Simulation summary

r2SCAN predicts that an O atom (bonded to 1 In, 1 Ga and 1 Zn; to 1 In, 1 Ga and 2 Zn without the defect; 2.39 Å from the defect) at an O vacancy (charge +2; the missing O was bonded to 2 In, 1 Ga and 1 Zn; nearest metals In at 2.1 Å, Ga at 2.2 Å, Zn at 2.5 Å, Zn at 3.6 Å and In at 3.6 Å) in amorphous In-Ga-Zn-O (In:Ga:Zn = 1:3:2) (remark: such values missed their lab check; a learned potential made the glass) has a NQCC C_Q for ¹⁷O of 5.14 MHz and an electric-field-gradient (EFG) asymmetry η of 0.58.
B2GP-PLYP-D3(BJ)//ωB97X-D3(BJ) gives the gas-phase dissociative ionization e⁻ + GeCl2Br2 → GeClBr2 + Cl⁺ + 2 e⁻ (remark: not checked against measurements) a thermochemical reaction threshold ΔE(0 K) of 16.55 eV.
transition-state theory on optB88-vdW//r2SCAN+rVV10 gives the reaction N-H* + MoOCl4 → N-MoOCl3* + HCl on AlN(0001) with θ(NH2) = 0.75 and θ(NH3) = 0.25 per top-layer Al atom (A = 1.00 nm², P = 10 Pa) (remark: r2SCAN+rVV10 missed its lab check on sticking probabilities; other bonds change too; the adsorbed by-product has given its proton to another atom; the polar slab has an unscreened field) a log10 of the back-reaction rate constant in s⁻¹ at 250 °C of 4.4.
RPBE//rev-vdW-DF2 predicts that the reaction [RuCl2(CO)3]2(g) + 8 SiHCl3(g) → Ru2Si3(s) + 5 SiCl4(g) + 6 CO(g) + 8 HCl(g) (remark: this method missed its lab check, putting depositions too far uphill) has an electronic energy of reaction of 5.67 eV, a free energy of reaction, ΔGr, at 200 °C and a partial pressure of 1 bar for each gas of -1.03 eV, a free energy of reaction, ΔGr, at 300 °C and a partial pressure of 1 bar for each gas of -2.31 eV and a free energy of reaction, ΔGr, at 400 °C and a partial pressure of 1 bar for each gas of -3.57 eV.
r2SCAN on r2SCAN+rVV10 geometries predicts that a surface O atom (bonded to H and Hf, and to Hf of the adsorbate; level with the adsorbate-free surface's top heavy atom; one of 2 alike) beside intact adsorbed HfBr4 on amorphous HfO2 with 6.7 OH per nm² (coverage 0.84 per nm²) (remark: one small patch, and a learned potential made the glass) has a ground-state Bader charge of O of -1.33 e and a final-state partial charge on O from Bader analysis, including the charge of the core hole of -0.82 e.
r2SCAN gives a Zn atom (neighbours O at 1.88, 1.95, 2.03 and 2.07 Å; H at 1.92 Å; nearest metal Zn at 2.81 Å; 1.92 Å from the defect) at interstitial H (charge 0; as H on metal; nearest metals Zn at 1.7 Å, Zn at 1.9 Å, Zn at 2.9 Å, Zn at 3.0 Å and Ga at 3.1 Å) in amorphous Ga-Zn mixed oxide with a molar Ga-to-Zn ratio of 1:2 (remark: a learned potential made the glass; the isotropic part lacks core polarization; this form is never the stable one in HSE06) a ⁶⁷Zn Fermi contact coupling constant of -32.9 MHz, a ⁶⁷Zn hyperfine tensor eigenvalue closest to zero of -20.3 MHz, an intermediate-magnitude ⁶⁷Zn A-tensor principal component of -34.6 MHz and a ⁶⁷Zn hyperfine principal value (largest in magnitude) of -43.7 MHz.
ωB97X-D3(BJ) predicts that the transition state of the gas-phase reaction Si(CH3)3(N(CH3)2) + HOSiH2OSiH2OH → Si(CH3)3(OSiH2OSiH2OH) + HN(CH3)2 (singlet path; second reactant: a molecular model of a pair of neighbouring silanols; surface modeled: silica) has a length of the breaking Si–N bond of 1.91 Å, a Mayer bond order (MBO) of the Si–N bond being broken of 0.74, a length of the breaking H–O bond of 1.73 Å, a Mayer bond order (MBO) of the H–O bond being broken of 0.10, a forming Si–O bond length of 2.30 Å and a Mayer's bond order for the nascent silicon-oxygen bond of 0.29.
rev-vdW-DF2 on r2SCAN+rVV10 geometries gives isolated Sb atom on free-standing monolayer h-BN with a four-atom hole (one N and its 3 neighbours) passivated by one H on each of its 6 rim atoms (remark: the same calculation in r2SCAN+rVV10 missed its lab check) an Eb at the lowest-energy site, relative to the free atom (positive = bound) of 0.24 eV, an energy of the transition state for crossing the sheet, with the free atom as zero of 1.97 eV, an energy relative to an adatom on the pristine sheet at its deepest site of -0.07 eV and a saddle-point energy for permeation through the sheet, relative to an adatom on the pristine sheet of 2.14 eV.
r2SCAN+rVV10 predicts that the reaction Si-O + HBr → Si-Br + H-O of one molecule with one Si-O bond in glassy Si2N2O (single typical site: bond length 1.6 Å, Si under attack with 3 O and 1 N neighbors, departing O with 2 Si neighbors and a bond angle of 145°) (remark: this method missed its lab check on reaction energies; a learned potential made the glass; other bonds change too; the attacked bond doesn't fully break) has a Gibbs free energy of reaction at 25 °C with each gas at 1 bar of 2.98 eV, a Gibbs free energy of reaction at 400 °C with each gas at 1 bar of 3.61 eV and a Gibbs free energy of reaction at 900 °C with each gas at 1 bar of 4.43 eV.
rev-vdW-DF2 gives the decomposition of chemisorbed or physisorbed SiHCH2CHCH2 to surface-bound SiCH2CHCH2 and H on Co/Si-terminated CoSi2(110) (remark: the saddle has no imaginary mode on a rigid slab) a Si-H separation at the saddle point for the dissociating bond of 2.08 Å, a transition-state net Bader charge of the adsorbate of 0.09 e and a ΔZPE‡ (forward) of -0.07 eV.
ωB97M-V//r2SCAN+rVV10 predicts that an inhibitor layer of butanal (bound by butanal + H* → C4H9O*) on β-Si3N4(0001) surface terminated with 6.0 OH nm⁻² and 6.0 NH nm⁻² (supercell area of 1.50 nm²) (remark: r2SCAN+rVV10 missed its lab check on layers' densities and losses; the slab has a lower form; this layer may not form) has a saturation coverage θ_sat (filled until no sites remain or further molecules gain over 0.5 eV less than the first) of 6.0 molecules per nm².
r2SCAN gives an O atom (bonded to 3 In at 1.99 to 2.08 Å) in amorphous In-Zn oxide (In:Zn = 5:1) (defect-free, quenched sample 1) (remark: such values missed their lab check; a learned potential made the glass) a NQCC C_Q for ¹⁷O of 5.14 MHz and an electric-field-gradient (EFG) asymmetry η of 0.53.
a collision-limit estimate on ωB97M(2)//PBE0-D3(BJ) predicts that the gas-phase reaction PMe2(NEt2) → PMe2 + NEt2 (remark: not checked against measurements) has a log10 of the upper limit to the high-pressure-limit rate constant (s⁻¹) at 200 °C of -12.6, a log10 of the upper limit to the high-pressure-limit rate constant (s⁻¹) at 300 °C of -7.0 and a log10 of the upper limit to the high-pressure-limit rate constant (s⁻¹) at 400 °C of -3.0.
BEEF-vdW on rescaled rev-vdW-DF2 geometries gives P in place of one Si atom in the top plane of the Si-terminated TaSi2(10-12) surface (remark: the same calculation in rev-vdW-DF2 missed its lab check on pure metals) an E_form(P_Si) with respect to PH3(g) − 3/2 H2(g) and solid Si of -0.98 eV and an energy of segregation from the corresponding site 4.2 Å deep to this site (negative if favorable) of -0.77 eV.
r2SCAN+rVV10 gives the reaction SiHCl(g) → SiHCl* (addition to dangling bonds; the Si atom bridges the two sites) at neighbouring atoms of two dimers in one row (bare Ge and bare Ge) on clean Si(001)-2×1 (2.36 nm² cell) (remark: a state with two lone dangling bonds may have a lower, spin-polarized form) a length of the shorter of the two newly formed Si–Ge bonds in the product of 2.44 Å and a R_Si–Ge (product, longer of two bonds formed) of 2.44 Å.
HSE06-D3(BJ)//r2SCAN+rVV10 predicts that the etch step (*O)(*Si)(*SiF)SiF + HF(g) → (*O)(*Si)SiF2 + *SiHF (HF breaking the Si-Si dimer bond; O inserted in one of its back bonds) on Si(100)-2×1 with the dangling bond of every dimer atom saturated by one F (in-plane cell area of 1.18 nm²) (remark: its k-points omit Γ, so the gap may be too wide) has a computed HOMO–LUMO gap of the thin slab before the step, including surface states of 2.10 eV, an energy of the highest occupied state of the initial slab, referenced to vacuum of -7.22 eV, an energy of the lowest unoccupied state of the initial slab, referenced to vacuum of -5.11 eV, a computed Eg of the thin slab at the TS, surface states included of 2.09 eV and a computed electronic band gap of the product-adsorbed thin slab, with surface states included of 2.12 eV.